H₃O⁺-mediated hydrolysis of the P–O bond of PH(O)(OCH₂CH₃)-OCH₂CH₃ in water, 3 further explicit waters, etchant at 1 mol/L, associative path
functional: r2SCAN-D4/SMD//B3LYP-D4
remark: this method missed its lab check; in ωB97M-V/SMD it lies below a neighboring minimum, so is no barrier from that side; probably too high, as the hydronium must stay beside the bond
ΔG(TS3, P–O cleavage + H transfer) vs. separated reactants at 25 °C: 87.4 kJ/mol